Calculated properties

BiHgBaRb (space group F4̄3m), neutral mercury antisite on the barium site, 32-atom cell, μi = μi(pure element)
functional: AM05
defect formation enthalpy ΔHf: 2.43 eV